Computed values

| Crystal | System | Method | Remark | Result |
|---|---|---|---|---|
| bilayer of α-In2Se3-type Ga2Te3 (fourfold side down) in AbBcA CbBaC stacking | site letters run upward through the stack, cations lowercase and anions uppercase | rev-vdW-DF2 | not checked against measurements; rough, as the gap is nearly or fully closed; a layer's own planes slip at some shifts, so it may keep its form only by symmetry | dipole potential step (upper vacuum relative to lower vacuum) -850.8 mV; frequency of the shearing vibration between rigid layers 12.7 1/cm; interlayer breathing mode of rigid layers 19.4 1/cm |
| antiparallel bilayer of CdI2-type ZnBr2 on HfSe2 midway between AbC AcB and AbC BaC stacking | anion positions in capital letters, lowest plane first, strained to remove the lattice mismatch | rev-vdW-DF2 | not checked against measurements | dipole potential step (upper vacuum relative to lower vacuum) 91.2 mV |
| a bilayer of α-In2Se3-type In2S3 (fourfold side up) on α-In2Se3-type In2S3 (fourfold side down) in AbBcA BaCcB stacking | at -4% biaxial strain, sites lettered from the bottom, anions in capitals | HSE06-D3(BJ) on r2SCAN+rVV10 geometries | not checked against measurements; a layer's own planes slip at some shifts, so it may keep its form only by symmetry | dipole potential step (upper vacuum relative to lower vacuum) 0.5 mV |
| HfSSe (S-Hf-Se from the top) on ZrS<sub>2</sub> in the AbC CbA stacking | anion positions in capital letters, lowest plane first, strained to remove the lattice mismatch | HSE06-D3(BJ) on r2SCAN+rVV10 geometries | not checked against measurements | dipole potential step (upper vacuum relative to lower vacuum) 75.3 mV |
| bilayer of H-WSTe (Te-W-S from the bottom) on H-WSTe (S-W-Te from the bottom) in AbA BcB stacking | site letters run upward through the stack, cations lowercase and anions uppercase | optB86b-vdW | not checked against measurements | dipole potential step (upper vacuum relative to lower vacuum) -17.6 mV; frequency of the shearing vibration between rigid layers 13.6 1/cm; interlayer breathing mode of rigid layers 24.0 1/cm; ΔE<sub>VB</sub> at K (two highest valence bands) 40 meV; V<sub>top</sub> − V<sub>bottom</sub> (mean electrostatic potential at each layer's atoms) -13.8 mV |
| a bilayer of HfSSe (S-Hf-Se from the bottom) on HfS2 midway between AbC AcB and AbC BaC stacking | sites lettered from the bottom, anions in capitals, strained to a common lattice | optB86b-vdW | not checked against measurements | dipole potential step (upper vacuum relative to lower vacuum) 6.7 mV |
| bilayer CaI<sub>2</sub> stacked AbC AcB with one layer rotated in plane by 180° | site letters run upward through the stack, cations lowercase and anions uppercase | optB86b-vdW | not checked against measurements | dipole potential step (upper vacuum relative to lower vacuum) -5.7 mV; frequency of the shearing vibration between rigid layers 12.5 1/cm; interlayer breathing mode of rigid layers 24.8 1/cm; V<sub>top</sub> − V<sub>bottom</sub> (mean electrostatic potential at each layer's atoms) -6.6 mV |
| bilayer of GaSe-type GaInS2 (S-Ga-In-S from the bottom) on SnSe2 in AbC BccB stacking | anion positions in capital letters, lowest plane first, strained to remove the lattice mismatch | rev-vdW-DF2 | not checked against measurements | dipole potential step (upper vacuum relative to lower vacuum) -236.7 mV; frequency of the shearing vibration between rigid layers 14.3 1/cm; interlayer breathing mode of rigid layers 27.5 1/cm |
| bilayer of GaSe-type GaInS2 (S-In-Ga-S from the bottom) on ZrS2 midway between AbC AbbA and AbC BccB stacking | anion positions in capital letters, lowest plane first, strained to remove the lattice mismatch | HSE06-D3(BJ) on r2SCAN+rVV10 geometries | not checked against measurements | dipole potential step (upper vacuum relative to lower vacuum) 442.2 mV |
| parallel bilayer of GaSe-type AlSe on PtSe2 midway between AbC AbbA and AbC BccB stacking | anion positions in capital letters, lowest plane first, strained to remove the lattice mismatch | optB86b-vdW | not checked against measurements | dipole potential step (upper vacuum relative to lower vacuum) 197.6 mV |
| two-layer HfSSe on SnS<sub>2</sub> heterostructure in the AbC AcB stacking, with Se-Hf-S sequence from the bottom in the top layer | anion positions in capital letters, lowest plane first, strained to remove the lattice mismatch | HSE06-D3(BJ) on r2SCAN+rVV10 geometries | not checked against measurements | dipole potential step (upper vacuum relative to lower vacuum) 96.0 mV |
| PtSSe (S-Pt-Se from the bottom) on ZrS<sub>2</sub> bilayer with the top layer displaced halfway from the AbC AcB toward the AbC BaC stacking | anion positions in capital letters, lowest plane first, strained to remove the lattice mismatch | optB86b-vdW | not checked against measurements | dipole potential step (upper vacuum relative to lower vacuum) 659.2 mV |
| parallel bilayer of GaSe-type GaTe in AbbA BccB stacking | site letters run upward through the stack, cations lowercase and anions uppercase | rev-vdW-DF2 | not checked against measurements | dipole potential step (upper vacuum relative to lower vacuum) -50.8 mV; frequency of the shearing vibration between rigid layers 12.8 1/cm; interlayer breathing mode of rigid layers 21.6 1/cm; V<sub>top</sub> − V<sub>bottom</sub> (mean electrostatic potential at each layer's atoms) -52.6 mV |
| two-layer SnSSe on SnS<sub>2</sub> heterostructure in the AbC CaB stacking, with S-Sn-Se sequence from the bottom in the top layer | anion positions in capital letters, lowest plane first, strained to remove the lattice mismatch | HSE06-D3(BJ) on r2SCAN+rVV10 geometries | not checked against measurements | dipole potential step (upper vacuum relative to lower vacuum) 317.0 mV |
| single GaSe-type InS layer on a single SnSe<sub>2</sub> layer in parallel orientation and AbC BccB registry | anion positions in capital letters, lowest plane first, strained to remove the lattice mismatch | rev-vdW-DF2 | not checked against measurements | dipole potential step (upper vacuum relative to lower vacuum) 10.8 mV; frequency of the shearing vibration between rigid layers 14.4 1/cm; interlayer breathing mode of rigid layers 27.0 1/cm |
| bilayer of MoSiGeN4 (N-Si-N-Mo-N-Ge-N from the bottom) on MoSiGeN4 (N-Ge-N-Mo-N-Si-N from the bottom) in AbBcBbA BcCaCcB stacking | site letters run upward through the stack, cations lowercase and anions uppercase | HSE06-D3(BJ) on r2SCAN+rVV10 geometries | not checked against measurements | dipole potential step (upper vacuum relative to lower vacuum) 158.8 mV |
| bilayer of GaSe-type GaInTe2 (Te-Ga-In-Te from the bottom) in AbbA BccB stacking | site letters run upward through the stack, cations lowercase and anions uppercase | optB86b-vdW | not checked against measurements | dipole potential step (upper vacuum relative to lower vacuum) -244.3 mV; frequency of the shearing vibration between rigid layers 13.0 1/cm; interlayer breathing mode of rigid layers 20.8 1/cm |
| SnSSe (S-Sn-Se from the bottom) on ZrSe<sub>2</sub> bilayer with the top layer displaced halfway from the AbC AcB toward the AbC BaC stacking | anion positions in capital letters, lowest plane first, strained to remove the lattice mismatch | HSE06-D3(BJ) on r2SCAN+rVV10 geometries | not checked against measurements | dipole potential step (upper vacuum relative to lower vacuum) 304.1 mV |
| two-layer ZrSSe on PtSe<sub>2</sub> heterostructure in the AbC AcB stacking, with Se-Zr-S sequence from the bottom in the top layer | anion positions in capital letters, lowest plane first, strained to remove the lattice mismatch | HSE06-D3(BJ) on r2SCAN+rVV10 geometries | not checked against measurements | dipole potential step (upper vacuum relative to lower vacuum) 169.7 mV |
| a bilayer of GaSe-type In2SeTe (Se-In-In-Te from the bottom) midway between AbbA BaaB and AbbA CbbC stacking | sites lettered from the bottom, anions in capitals | rev-vdW-DF2 | not checked against measurements | dipole potential step (upper vacuum relative to lower vacuum) 523.2 mV |
| bilayer of GaSe-type GaInSe2 (Se-In-Ga-Se from the bottom) on SnSe2 in AbC BaaB stacking | anion positions in capital letters, lowest plane first, strained to remove the lattice mismatch | rev-vdW-DF2 | not checked against measurements | dipole potential step (upper vacuum relative to lower vacuum) 247.8 mV; frequency of the shearing vibration between rigid layers 13.1 1/cm; interlayer breathing mode of rigid layers 24.4 1/cm |
| bilayer of GaSe-type Ga2SSe (Se-Ga-Ga-S from the bottom) on HfS2 in AbC CaaC stacking | anion positions in capital letters, lowest plane first, strained to remove the lattice mismatch | HSE06-D3(BJ) on r2SCAN+rVV10 geometries | not checked against measurements | dipole potential step (upper vacuum relative to lower vacuum) -157.5 mV |
| bilayer of SnSSe (S-Sn-Se from the bottom) in AbC CbA stacking | site letters run upward through the stack, cations lowercase and anions uppercase | optB86b-vdW | not checked against measurements | dipole potential step (upper vacuum relative to lower vacuum) 673.6 mV |
| bilayer of PtSSe (Se-Pt-S from the bottom) on H-MoTe2 in AbA CaB stacking | anion positions in capital letters, lowest plane first, strained to remove the lattice mismatch | HSE06-D3(BJ) on r2SCAN+rVV10 geometries | not checked against measurements | dipole potential step (upper vacuum relative to lower vacuum) -805.4 mV |
| two-layer PtSSe on PtS<sub>2</sub> heterostructure in the AbC BaC stacking, with Se-Pt-S sequence from the bottom in the top layer | anion positions in capital letters, lowest plane first, strained to remove the lattice mismatch | HSE06-D3(BJ) on r2SCAN+rVV10 geometries | not checked against measurements | dipole potential step (upper vacuum relative to lower vacuum) -751.5 mV |
| antiparallel bilayer of H-WTe2 on ZrS2 in AbC CbC stacking | anion positions in capital letters, lowest plane first, strained to remove the lattice mismatch | rev-vdW-DF2 | not checked against measurements; rough, as the gap is nearly or fully closed | dipole potential step (upper vacuum relative to lower vacuum) 622.5 mV |
| SnSSe (S-Sn-Se from the bottom) on PtSe<sub>2</sub> bilayer in AbC AbC stacking | anion positions in capital letters, lowest plane first, strained to remove the lattice mismatch | optB86b-vdW | not checked against measurements | dipole potential step (upper vacuum relative to lower vacuum) 276.6 mV; frequency of the shearing vibration between rigid layers 22.2 1/cm; interlayer breathing mode of rigid layers 25.7 1/cm |
| bilayer of PtSSe (S-Pt-Se from the bottom) in AbC BaC stacking | site letters run upward through the stack, cations lowercase and anions uppercase | rev-vdW-DF2 | not checked against measurements | dipole potential step (upper vacuum relative to lower vacuum) 1065.9 mV; frequency of the shearing vibration between rigid layers 20.2 1/cm; interlayer breathing mode of rigid layers 29.5 1/cm |
| untwisted (0°) GaSe bilayer with AbbA BccB interlayer registry | under 4 GPa of vertical compressive stress, atomic planes lettered upward, capitals mark anions | optB86b-vdW | not checked against measurements | dipole potential step (upper vacuum relative to lower vacuum) -50.9 mV; frequency of the shearing vibration between rigid layers 24.5 1/cm; interlayer breathing mode of rigid layers 44.5 1/cm; V<sub>top</sub> − V<sub>bottom</sub> (mean electrostatic potential at each layer's atoms) -52.6 mV |
| monolayer AlSe (GaSe type) on monolayer SnS<sub>2</sub>, antiparallel-stacked, AbC BaaB | anion positions in capital letters, lowest plane first, strained to remove the lattice mismatch | rev-vdW-DF2 | not checked against measurements | dipole potential step (upper vacuum relative to lower vacuum) 99.2 mV; frequency of the shearing vibration between rigid layers 16.3 1/cm; interlayer breathing mode of rigid layers 31.0 1/cm |
| 4-layer stack of MoSi2N4 in AbBcBbA CaAbAaC AbBcBbA BcCaCcB stacking | site letters run upward through the stack, cations lowercase and anions uppercase | HSE06-D3(BJ) on r2SCAN+rVV10 geometries | not checked against measurements | dipole potential step (upper vacuum relative to lower vacuum) 127.9 mV; OOP 2D polarization (positive when pointing up) 1.132 pC/m |
| a parallel bilayer of H-WTe2 on HfS2 midway between AbC AbA and AbC BcB stacking | sites lettered from the bottom, anions in capitals, strained to a common lattice | HSE06-D3(BJ) on r2SCAN+rVV10 geometries | not checked against measurements; rough, as the gap is nearly or fully closed | dipole potential step (upper vacuum relative to lower vacuum) 76.1 mV |